DFT results

- trigonal LaLuIrO6 (P312): r²SCAN highest magnetic moment on any atom 1.14 μ_B, magnetisation μ0M 0.00 T
- Ba2PbWO6 (P21/c): HSE calculated direct band gap 3.01 eV
- trigonal RaMn2Bi2 (P-3m1): r²SCAN magnetic moment per atom 0.00 μB per atom
- rhombohedral Sn4As3 (R-3m): GGA-PBE formation energy -0.08 eV per atom